crystal; symmetry; case; theory; substitution energy [eV]
HfAlC2; P4/mmm; Zn substituting for Al, 1 in 8; r2SCAN+SOC; 2.10